Computed values

Crystal; Space group; System; Method; Remark; Result
α-Al₂O₃; -; Ag_Al center, spin-polarized, total moment 0 μB at charge state +2 and 1 μB at charge state +1; r²SCAN; such values missed their lab check; "E(q = +2, R_eq of q = +1) − E(q = +2, R_eq of q = +2) 0.76 eV; S_HR in charge state +2, from the geometry of charge state +1 11; energy of the effective phonon mode at charge +2, 1D configuration coordinate for the +2/+1 transition 53 meV; E(q = +1, R_eq of q = +2) − E(q = +1, R_eq of q = +1) 0.88 eV; S_HR in charge state +1, from the geometry of charge state +2 12; energy of the effective phonon mode at charge +1, 1D configuration coordinate for the +2/+1 transition 57 meV"
monoclinic HfO2; P21/c; Ti on Hf's site next to interstitial N, net spin 1 μB at charge +2 and 0 μB at charge +1; HSE; "a lower electronic state was found; such values missed their lab check"; "E(q = +2, R_eq of q = +1) − E(q = +2, R_eq of q = +2) 1.80 eV; S_HR in charge state +2, from the geometry of charge state +1 41; energy of the effective phonon mode at charge +2, 1D configuration coordinate for the +2/+1 transition 40 meV; E(q = +1, R_eq of q = +2) − E(q = +1, R_eq of q = +1) 2.30 eV; S_HR in charge state +1, from the geometry of charge state +2 36; energy of the effective phonon mode at charge +1, 1D configuration coordinate for the +2/+1 transition 61 meV"
hexagonal GaN; -; (Va_N + O_N) complex, spin-polarized, total moment 1 μB at charge state +1 and 0 μB at charge state 0; r²SCAN; such values missed their lab check; "E(q = +1, R_eq of q = 0) − E(q = +1, R_eq of q = +1) 0.73 eV; S_HR in charge state +1, from the geometry of charge state 0 26; energy of the effective phonon mode at charge +1, 1D configuration coordinate for the +1/0 transition 24 meV; E(q = 0, R_eq of q = +1) − E(q = 0, R_eq of q = 0) 0.66 eV; S_HR in charge state 0, from the geometry of charge state +1 21; energy of the effective phonon mode at charge 0, 1D configuration coordinate for the +1/0 transition 26 meV"
monoclinic ZrO₂; P2₁/c; Au_Zr center, net magnetization 1 μB (q = -2), 0 μB (q = -3), metastable geometry for q = -3; HISS; such values missed their lab check; "E(q = -2, R_eq of q = -3) − E(q = -2, R_eq of q = -2) 1.60 eV; S_HR in charge state -2, from the geometry of charge state -3 56; energy of the effective phonon mode at charge -2, 1D configuration coordinate for the -2/-3 transition 25 meV; E(q = -3, R_eq of q = -2) − E(q = -3, R_eq of q = -3) 1.44 eV; S_HR in charge state -3, from the geometry of charge state -2 54; energy of the effective phonon mode at charge -3, 1D configuration coordinate for the -2/-3 transition 23 meV"
zinc-blende SiC; -; Fe_Si center, spin-polarized, total moment 3 μB at charge state +1 and 4 μB at charge state 0; r²SCAN; "a lower electronic state was found; such values missed their lab check"; "E(q = +1, R_eq of q = 0) − E(q = +1, R_eq of q = +1) 0.26 eV; S_HR in charge state +1, from the geometry of charge state 0 4.0; energy of the effective phonon mode at charge +1, 1D configuration coordinate for the +1/0 transition 54 meV; E(q = 0, R_eq of q = +1) − E(q = 0, R_eq of q = 0) 0.30 eV; S_HR in charge state 0, from the geometry of charge state +1 4.4; energy of the effective phonon mode at charge 0, 1D configuration coordinate for the +1/0 transition 59 meV"
HfZrO4; Pc; Sb on Hf's site, net spin 0 μB at charge -3 and 1 μB at charge -4, in a metastable form at charge -4; HSE; "one charge is never the lowest (negative U); the same atoms are lower as another defect; from an extrapolated curve; such values missed their lab check"; "E(q = -4, R_eq of q = -3) − E(q = -4, R_eq of q = -4) 1.40 eV; S_HR in charge state -4, from the geometry of charge state -3 48"
cubic BAs; F4̄3m; Ta_B center; r²SCAN with HSE06 band edges; unreliable, as a larger cell changes the relaxation energy greatly; Franck-Condon shift d_FC for capture of an electron by a center of charge +1 0.09 eV
monoclinic Ga₂O₃; -; Ta_Ga center, Ga site with 6 O ligands, mean bond length 2.00 Å, net spin moment 0 μB when the charge is +2 and 1 μB when it is +1; DD-r²SCAN; such values missed their lab check; "E(q = +2, R_eq of q = +1) − E(q = +2, R_eq of q = +2) 1.15 eV; S_HR in charge state +2, from the geometry of charge state +1 22; energy of the effective phonon mode at charge +2, 1D configuration coordinate for the +2/+1 transition 47 meV; E(q = +1, R_eq of q = +2) − E(q = +1, R_eq of q = +1) 1.12 eV; S_HR in charge state +1, from the geometry of charge state +2 21; energy of the effective phonon mode at charge +1, 1D configuration coordinate for the +2/+1 transition 46 meV"
diamond (C); -; (Hᵢ + Si_C) complex, net magnetization 1 μB (q = 0), 0 μB (q = -1), metastable geometry for q = -1; HISS; "the pair isn't bound at some charges; such values missed their lab check"; "E(q = 0, R_eq of q = -1) − E(q = 0, R_eq of q = 0) 0.18 eV; S_HR in charge state 0, from the geometry of charge state -1 1.7; energy of the effective phonon mode at charge 0, 1D configuration coordinate for the 0/-1 transition 105 meV; E(q = -1, R_eq of q = 0) − E(q = -1, R_eq of q = -1) 0.18 eV; S_HR in charge state -1, from the geometry of charge state 0 1.8; energy of the effective phonon mode at charge -1, 1D configuration coordinate for the 0/-1 transition 103 meV"
wurtzite AlN; -; S_N center, spin-polarized, total moment 0 μB at charge state +1 and 1 μB at charge state 0; r²SCAN; such values missed their lab check; "E(q = +1, R_eq of q = 0) − E(q = +1, R_eq of q = +1) 1.40 eV; S_HR in charge state +1, from the geometry of charge state 0 24; energy of the effective phonon mode at charge +1, 1D configuration coordinate for the +1/0 transition 53 meV; energy of the effective phonon mode at charge 0, 1D configuration coordinate for the +1/0 transition 54 meV; emission linewidth at 0 K for hole capture by the 0 charge state 0.69 eV"
diamond cubic Si; Fd-3m; B on Si's site next to N on Si's site, net spin 0 μB at charge 0 and 1 μB at charge -1; DD-r²SCAN; such values missed their lab check; "E(q = 0, R_eq of q = -1) − E(q = 0, R_eq of q = 0) 0.08 eV; S_HR in charge state 0, from the geometry of charge state -1 2.3; energy of the effective phonon mode at charge 0, 1D configuration coordinate for the 0/-1 transition 36 meV; E(q = -1, R_eq of q = 0) − E(q = -1, R_eq of q = -1) 0.07 eV; S_HR in charge state -1, from the geometry of charge state 0 2.1; energy of the effective phonon mode at charge -1, 1D configuration coordinate for the 0/-1 transition 33 meV"
α-quartz SiO2; P3221; N on O's site next to interstitial Li, net spin 1 μB at charge -1 and 0 μB at charge -2, in a metastable form at charge -1; r²SCAN; "one charge is never the lowest (negative U); the pair isn't bound at some charges; such values missed their lab check"; E(q = -1, R_eq of q = -2) − E(q = -1, R_eq of q = -1) 2.18 eV